DFT results

We ran HSE06 on monoclinic Co8BC3 (C2/m) (remark: doubtful) and found that its formation energy per atom is 0.34 eV atom⁻¹.

When HfZr3Pd4Ge4 (Cm) is calculated with PBEsol, the formation energy per atom is -0.87 eV atom⁻¹.

When orthorhombic MgBa2AsSb (Cmc2_1) is calculated with PBEsol, the formation energy per atom is -0.99 eV atom⁻¹.

We ran PBEsol on orthorhombic yttrium molybdenum oxide (YMoO3) (Pnma) (remark: not the ground state; doubtful) and found that its formation energy per atom is -2.53 eV atom⁻¹.

We ran PBEsol on MnP-type MoAs (Pnma) and found that its formation energy per atom is -0.29 eV atom⁻¹.

When monoclinic ordered In0.5Al0.5Se (C2/c) is calculated with HSE06, the formation energy per atom is -0.79 eV atom⁻¹.

When monoclinic magnesium zinc mercury selenide (MgZnHg4Se6) (Cm) is calculated with N12, the formation energy per atom is -0.38 eV atom⁻¹.

When monoclinic In3Zn6Y2LaMg3 (C2) is calculated with r2SCAN, the formation energy per atom is -0.38 eV atom⁻¹.

When monoclinic silver gallium sulfide (Ag2GaS3) (Cc) is calculated with PET-OMat-S (machine-learned potential), the formation energy per atom is -0.30 eV atom⁻¹.

When rhombohedral BiRh4P3S4 (R3) is calculated with r2SCAN, the formation energy per atom is -0.67 eV atom⁻¹.

When tetragonal Sn8InAlCu6Ca4 (I-42m) is calculated with vdW-DF-cx (remark: doubtful: it includes the strain energy of another functional's geometry), the formation energy per atom is -0.34 eV atom⁻¹.

When Sr2AgBi (Fm-3m) is calculated with HSE06 (remark: doubtful: it includes the strain energy of another functional's geometry), the formation energy per atom is -0.70 eV atom⁻¹.